rev-vdW-DF2 predicts that a 4-layer stack of MoSi2N4 in AbBcBbA BcCaCcB CaAbAaC BcCaCcB stacking (sites lettered from the bottom, anions in capitals) (remark: not checked against measurements) has a vdW gap d_vdW between layers 1 and 2 from the bottom (atomic plane to atomic plane) of 2.993 Å, a vdW gap d_vdW between layers 2 and 3 from the bottom (atomic plane to atomic plane) of 2.990 Å and a vdW gap d_vdW between layers 3 and 4 from the bottom (atomic plane to atomic plane) of 2.992 Å.
HSE06 predicts that interstitial Pt in Ga7AlAs8 (F-43m) (an ordered alloy) (remark: this charge state isn't settled) has a r_min(Pt–As), charge state q = +1 of 2.47 Å.